Calculated properties

otherwise H-covered 4H-SiC(000-1) with bilayer steps, reaction SiCl2(g) → SiCl2* (addition to dangling bonds; the Si atom bridges the two sites) at an atom of a step's edge and the lower terrace's nearest (bare Si and bare C), 2.62 nm² cell by HSE06-D3(BJ)//r2SCAN+rVV10 (remark: not checked against measurements) => ΔE_rxn from the separated reactants to the product -4.58 eV
a-SiO2 slab with 4.1 surface OH per nm², reaction O-H* + Ru(EtCp)2 → O-Ru(EtCp)* + EtCpH (Ru(EtCp)2 = bis(ethylcyclopentadienyl)ruthenium) at a full inhibitor layer of 1,3-diisopropylimidazol-2-ylidene (bound by IiPr + H* → C9H17N2*; 0.7 per nm²), lateral cell area 1.45 nm², under 10 Pa of gas by transition-state theory on rev-vdW-DF2//r2SCAN+rVV10 (remark: not checked against measurements; one patch of a glass that a learned potential made; the slab has a lower form; with estimated vibrations) => Arrhenius activation energy of the reaction from the adsorbed state at 250 °C 1.69 eV, log10 k_fwd (k_fwd in s⁻¹, adsorbed reactant) at 250 °C -3.0, log10 of the reverse rate constant in s⁻¹ at 250 °C 6.2, Arrhenius activation energy for desorption of the gaseous product at 250 °C 1.67 eV, log10 of the rate coefficient for desorption of the gaseous product in s⁻¹ at 250 °C -0.7, log10 of the site-normalised forward rate (s⁻¹) at 250 °C, reverse step neglected -10.2
tetragonal (P42/nmc) ZrO2 with La on 6.25% of the cation sites and compensating vacancies on 1.56% of the O sites, clamped to the polar phase's (111) plane at +2% biaxial strain, in its own lowest orientation, one quasi-random Zr30La2O63 cell by r2SCAN+rVV10 (remark: not checked against measurements; the tetragonal cell is distorted, and is tetragonal only on average) => shortest pseudocubic lattice parameter 5.145 Å, intermediate pseudocubic lattice constant 5.166 Å, longest pseudocubic lattice parameter 5.264 Å
Au interstitial in a-W2C, geometry-optimized from the largest cavities, site average by RPBE on r2SCAN geometries (remark: not checked against measurements; a learned potential made the glass; the glass settled further at some sites) => E_sol vs. bulk Au 2.16 eV
gaseous Zn2(C8H18NO)2(Et)2 in the saturated vapor over solid Zn2(C8H18NO)2(Et)2 (C8H18NO has SMILES CC(CC(C)(C)[O-])N(C)C), crystalline molecular solid, P-1 symmetry, primitive-cell Z = 1 by PBE0-D4//rev-vdW-DF2 (remark: the same calculation in rev-vdW-DF2 missed its lab check on differences between like compounds; melting and decomposition are ignored; this method overstates metal-organics' vapor pressures, on average over tenfold) => equilibrium mole fraction at the temperature corresponding to a vapor pressure of 1 mmHg 1
isolated neutral Cu–Y diatomic system, unrestricted formalism, lowest electronic state obtained by scalar-relativistic ωB97M-V (remark: unlike r2SCAN's) => number of spin-up minus spin-down electrons with the atoms 2 Å apart 0.00
the reaction (MeCp)* + O* → cyclo[C(CH2)CHCHCHCH]* + OH* on Ir(111) by RPBE//rev-vdW-DF2 (remark: the barrier may be too low, as DFT didn't follow the whole path) => ΔE‡ from the separately adsorbed reactants 1.13 eV
HfF4 on Si(100)(2×1) with a single OH and a single H on each dimer, the OH groups aligned on one side of the row, not dissociated, surface concentration 0.85E14 cm-2 by r2SCAN+rVV10 (remark: not checked against measurements) => adsorption energy (negative if bound) -1.56 eV
gas-phase reaction Si(SiH3)F3 → Si(SiH3)F2 + F by r2SCAN-D4//PBE0-D3(BJ) => ΔH_diss(298 K) of the bond 648.4 kJ/mol
aqueous cleavage of the Ge-N bond of Ge(OH)3-NHGeH3 (a cluster model of germanium oxynitride) by H3PO4, microsolvated by 3 extra waters, 1 mol/L etchant, associative route by PBE0-D3(BJ)/SMD//B3LYP-D4 (remark: this method missed its lab check) => Gibbs free energy of activation ΔG‡ at 25 °C for the greatest climb from the reactants or any previously reached minimum 40.9 kJ/mol, log₁₀(k_TST/s⁻¹) per bond (25 °C, [etchant] = 1 M) 5.6
the reaction CH2NH* → CHNH* + H* on Rh(111) by harmonic transition-state theory on r2SCAN+rVV10//rev-vdW-DF2 (remark: the same calculation in rev-vdW-DF2 missed its lab check on barriers; the slab's lower magnetic state isn't used) => log10(kf/s⁻¹) at 200 °C 10.2, log10(kf/s⁻¹) at 300 °C 10.7, log10(kf/s⁻¹) at 400 °C 11.1, 300 °C reverse rate constant per site at unit coverages, log10(k/s⁻¹) 6.4, log10 of the reactive sticking probability at 300 °C 0.0
Hf(NEtMe)4 adsorbed on bare W(110), not dissociated, surface concentration 0.67E14 cm-2 by r2SCAN+rVV10 => shortest C-W bond length between adsorbate and surface 2.73 Å, shortest N-W bond length between adsorbate and surface 2.28 Å, shortest H-W bond length between adsorbate and surface 2.11 Å, maximum adsorption-induced Hf–N bond length change 0.135 Å, maximum adsorption-induced C–N bond length change 0.040 Å, maximum adsorption-induced C–H bond length change 0.035 Å
bare Ru(0001) slab, N atom (in C8H24N4Ta; bonded to 2 C and Ta; N-C 1.44 Å, N-Ta 2.07 Å) of reacted Ta(NMe2)5 (split into C8H24N4Ta (on Ru) and C2H6N (on Ru)), θ = 0.99 nm⁻² by RPBE ΔSCF on r2SCAN+rVV10 geometries (remark: not checked against measurements; other products may be lower; the hole is probably overscreened in this small cell; a charge-transfer final state, so the main line may lie higher) => shift in nitrogen 1s binding energy from the mean value for inequivalent nitrogen atoms bonded to 2 C and Ta in gaseous pentakis(dimethylamino)tantalum, after addition of the adsorbate-free surface's work function 0.04 eV
Cu [Fm-3m, cubic], brittle cleavage along a (111) sheet of Ta solutes occupying Cu lattice sites, Ta coverage 4.52 atoms nm⁻² or 1 per 4 primitive 1×1 cells, no net cell charge, cleavage through a 2.06 Å interlayer gap by r²SCAN => traction at a rigid opening displacement of 0.25 Å 19.1 GPa, traction at a rigid opening displacement of 0.45 Å 23.0 GPa, traction at a rigid opening displacement of 0.49 Å 23.0 GPa, traction at a rigid opening displacement of 0.65 Å 22.1 GPa, traction at a rigid opening displacement of 0.9 Å 18.6 GPa, traction at a rigid opening displacement of 1.4 Å 10.9 GPa
Si dangling bond back-bonded to two O atoms and one Si atom near the SiO2/Si0.75Ge0.25(110) interface (Si0.75Ge0.25 strained to Si), 1.4 Å into the amorphous SiO2 from interface 1, total charge +1, reaction: Si-H + H in a bond of the channel → bare Si + H2 by HSE06 + transition-state theory with a kT/h prefactor (remark: one path at one site in one model; this method missed its lab check) => log10 kf (kf in s⁻¹, ZPE-corrected) at 125 °C -3.5, log10 kf (kf in s⁻¹, ZPE-corrected) at 400 °C 3.5, log10(k_rev/s⁻¹) with zero-point energy correction at 125 °C -1.2, log10(k_rev/s⁻¹) with zero-point energy correction at 400 °C 4.8
an adlayer of CN on Si-terminated CoSi2(111), 1.12 nm² cell by r2SCAN+rVV10//rev-vdW-DF2 (remark: not checked against measurements; the surface itself rearranges; at best metastable in rev-vdW-DF2) => integral formation energy per adsorbate at 11.7 nm⁻² coverage, vs. CH4(g), NH3(g) and H2(g) 3.20 eV, integral formation energy per adsorbate at 13.5 nm⁻² coverage, vs. CH4(g), NH3(g) and H2(g) 3.58 eV
SiY [Cmcm, orthorhombic], 0.2 at% Si above stoichiometry by RPBE + dilute-defect thermodynamics (remark: the same calculation in r2SCAN missed its lab check on diffusion in compounds) => Q_eff (E_f + Em) for diffusion via Y vacancies, ∥ a, 300 °C 2.71 eV, Q_eff ∥ a (300 °C, Y antisite-vacancy pair, formation + migration) 11.92 eV, Q_eff (E_f + Em) for diffusion via Y interstitials, ∥ a, 300 °C 8.30 eV
bond cleavage in isolated Ga(CF3)2⁻ giving Ga(CF3)⁻ + CF3 by ωB97M-V//ωB97X-D3(BJ) (remark: not checked against measurements) => reaction energy for dissociation at 0 K 3.41 eV
NiSiY [Pnma, orthorhombic], r2SCAN-optimized geometry with lattice parameters b < a < c by LAK + Boltzmann transport with a constant mean free path (remark: the same calculation in r2SCAN missed its lab check; so anisotropic that a polycrystal's value can lie far from the mean) => apparent carrier conc. n_Hall at 295 K (from magnitude of avg. RH) 2.94 ×10²² cm⁻³, Hall mobility per nanometre of carrier mean free path (T = 295 K) 1.34 cm2/V·s
gas-phase reaction Al(C2H5)3 → Al(C2H5)2 + C2H5 by a collision-limit estimate on PBE0-D3(BJ) with Lindemann falloff (remark: not checked against measurements) => log10 of the upper-bound rate coefficient in s⁻¹ (300 °C, 100 Pa N2 buffer gas) -7.7
Al3Cu2 [P-3m1, trigonal] by r2SCAN + spin-orbit coupling (remark: not checked against measurements) => ρ₀λ product along a (constant mean free path approximation) 13.4 ×10⁻¹⁶ Ω m², ρ₀λ product along c (constant mean free path approximation) 15.4 ×10⁻¹⁶ Ω m², directionally averaged resistivity–mean free path product, constant-λ approximation 14.0 ×10⁻¹⁶ Ω m²
Co(0001) (clean surface), reaction MoO2Cl2 → MoO2Cl* + Cl* at a full inhibitor layer of (dimethylamino)trimethylsilane (bound by SiMe3(NMe2) → SiC5H14N* + ½ H2; 2.0 per nm²), less one molecule per cell,, 1.47 nm² surface unit cell by optB88-vdW//r2SCAN+rVV10 (remark: not checked against measurements) => ΔE, separated reactants → adsorbed products -3.08 eV
V_O+H complex in a-InGaO with In:Ga = 1:1, EF = EC, with ½O2 and ½H2 as reference states by HSE (remark: a learned potential made the glass; not checked against measurements) => site-to-site standard deviation of the formation energy in charge state +1 0.39 eV
a-InGaZnO4 (low density, 5.24 g/cc), O atom (bonded to 2 Ga and 1 Zn; 2.56 Å from the defect) at an O vacancy holding one H (charge -1; as H on metal; the missing O was bonded to 1 Ga and 2 Zn; nearest metals Zn at 1.3 Å, Zn at 1.6 Å, Ga at 1.7 Å, In at 3.1 Å and Zn at 3.5 Å) by r²SCAN (remark: not checked against measurements; a learned potential made the glass; metals trap two of the electrons, and in HSE06 such forms are almost never as stable as charge +1; without the cell's charged background, about 0.2 eV higher per unit of positive charge; with the core hole its sign may differ) => initial-state oxygen 1s core-electron binding energy minus its mean value in the film without defects -0.58 eV, defect-induced initial-state shift in the O 1s binding energy of the same atom -0.03 eV